Si in Fd-3m, recoiling Si atom, bonded to 4 Si, 144-atom cell at 0 K, kicked along [-0.33 -0.95 -1], 49° from pointing at a bonded neighbour, on a line that passes 0.9 Å from the Si atom 3.7 Å ahead, one trajectory after a recoil of 11.9 eV by PBEsol on r2SCAN geometries (remark: not checked against measurements) -> trajectory maximum of E_pot − E_pot(perfect crystal) 9.20 eV
HfRh in #221, r2SCAN-relaxed structure by DFT (r2SCAN) (remark: the lattice has imaginary phonons at 295 K in one or more functionals) -> specific Sharvin conductance, (001) plane 1.12 ×10¹⁵ S/m², specific Sharvin conductance, (110) plane 1.21 ×10¹⁵ S/m², specific Sharvin conductance, (111) plane 1.26 ×10¹⁵ S/m²